{"compound": "NbPt9Ga2", "space_group": "P4/mmm, #123", "system": "point defect Si(Ga), 1 in 4", "method": "DFT-r2SCAN", "substitutional energy [eV]": 0.30}
{"compound": "yttrium orthovanadate", "space_group": "I4_1/amd, #141", "system": "point defect K(Y), 1 in 6", "method": "DFT-r2SCAN", "substitutional energy [eV]": 11.55}
{"compound": "Ta2Nb4CN5", "space_group": "Pmm2, #25", "system": "point defect W(Ta) (next to 6 N), 1 in 8", "method": "PET-OMAD-S (machine-learned potential)", "substitutional energy [eV]": 1.63}
{"compound": "YTiNbIr2", "space_group": "I-4m2, #119", "system": "point defect Ni(Ir), 1 in 10", "method": "DFT-PBEsol", "substitutional energy [eV]": 1.16}
{"compound": "VRh6Al", "space_group": "P4/mmm", "system": "Ni substituting for Rh (site 2 of 2), 1 in 24", "method": "PET-OMat-S (machine-learned potential)", "substitutional energy [eV]": 0.14}
{"compound": "Ta2Zn3Al3", "space_group": "Pmmm, #47", "system": "point defect Ga(Zn) (next to 4 Al, 4 Ta and 4 Zn), 1 in 12", "method": "TM", "remark": "doubtful: it includes the strain energy of another functional's geometry", "substitutional energy [eV]": 0.03}
{"compound": "Hf3Cu4Si2", "space_group": "P-62m, #189", "system": "point defect Co(Cu) (12-fold site), 1 in 12", "method": "DFT-r2SCAN", "substitutional energy [eV]": 0.03}
{"compound": "MgCu6Al", "space_group": "P-6m2, #187", "system": "point defect Zn(Al), 1 in 6", "method": "DFT-PBEsol", "substitutional energy [eV]": 0.58}
{"compound": "CrTa2NbC4", "space_group": "R3m, #160", "system": "point defect W(Nb), 1 in 4", "method": "AM05", "remark": "doubtful: it includes the strain energy of another functional's geometry", "substitutional energy [eV]": 1.48}
{"compound": "ordered ScSe0.25S0.75", "space_group": "Cmmm, #65", "system": "point defect P(S) (site 1 of 2), 1 in 12", "method": "DFT-HSE06", "substitutional energy [eV]": 0.25}
{"compound": "Be17Hf2", "space_group": "R-3m, #166", "system": "point defect Ta(Hf), 1 in 4", "method": "DFT-PBEsol", "substitutional energy [eV]": 0.49}
{"compound": "TaMoIr2", "space_group": "P4/mmm", "system": "Mn substituting for Ir, 1 in 16", "method": "DFT-r2SCAN", "substitutional energy [eV]": 1.17}